TaPd₅Si (P4/mmm) | optB88-vdW | elastic constant C33: 258.9 GPa | elastic constant C44: 52.74 GPa | Poisson's ratio (Hill average): 0.373 | longitudinal speed of sound in a polycrystal: 4.733 km/s | transverse speed of sound in a polycrystal: 2.131 km/s | elastic Debye temperature: 285.9 K
SnGe₂O₆ (P3̄1m) | DFT (PBEsol) | elastic constant C33: 297.6 GPa | elastic constant C44: 126.6 GPa | Poisson's ratio (Hill average): 0.271 | longitudinal speed of sound in a polycrystal: 7.497 km/s | transverse speed of sound in a polycrystal: 4.205 km/s | elastic Debye temperature: 641.8 K